crystal & space group & case & theory & result \\
\hline
Re$_2$B & Fddd & - & DFT (LDA) & volume 11.2 Å³/atom \\
CaCdAsO$_5$H & Pnnm & - & DFT-r2SCAN & magnetic moment 0.00 μB/atom \\
PtIr$_2$MgGe$_2$(001) surface & Pnma & - & RPBE & adsorption energy of H by RPBE -0.24 eV; adsorption energy of OH by RPBE -0.38 eV; adsorption energy of H less that of OH by RPBE 0.14 eV \\
TiScSb & I4/mmm & - & r2SCAN+rVV10 & bulk modulus 95 GPa \\
Fe$_2$Y$_4$O$_9$ & P2$_1$/c & - & r2SCANh & volume 14.0 Å³/atom \\
AlZnAsTe(130) surface & Pmn2$_1$ & - & DFT-r2SCAN & ionization potential 5.59 eV \\
Sc3Ti6C8 & P-31m & interstitial H & DFT-r2SCAN & binding energy of one added H atom 1.37 eV; volume that one added H atom takes up -1.4 Å³; change of the cell's net moment with one H atom added -0.88 μB \\
W$_2$NiLa$_6$O$_{13}$Cl$_5$(010) surface & P$\bar{1}$ & - & r2SCAN+rVV10 & surface energy 0.77 J/m2 \\
AlIrW & F$\bar{4}$3m & neutral aluminum vacancy (V$_{Al}$) & DFT-r2SCAN & change of the net moment by a vacancy 0.00 μB \\
Pt$_3$BaP$_2$ & C2/m & - & DFT-r2SCAN & elongation of the equilibrium shape 1.21; flatness of the equilibrium shape 1.01; share of the equilibrium shape on its main form of face 39 %; mean surface energy of the equilibrium shape 0.82 J/m²; formation energy of a 5 nm particle -0.812 eV per atom; sphericity of the equilibrium shape 0.93 \\
Li2Ca2Sn2Te5 & P-3m1 & - & DFT-r2SCAN & density 4.87 g/cm³; energy above competing phases 22 meV/atom; cohesive energy 3.39 eV/atom \\
HfPb$_2$O$_6$(010) surface & Pbcn & - & DFT-r2SCAN & surface energy 1.22 J/m2 \\
Al$_5$GaZn$_4$Se$_{12}$ & P1 & - & DFT-r2SCAN & volume 25.0 Å³/atom \\
NaBa2LaPt2Zn2C12 & P-3m1 & - & r2SCAN+rVV10 & volume 14.9 Å³/atom \\
HeHf18 & P-6m2 & no spin & DFT-r2SCAN & calculated band gap 0.00 eV \\
GaTa$_{32}$Se$_7$(001) surface & P4mm & - & r2SCAN+rVV10 & surface energy 0.33 J/m2 \\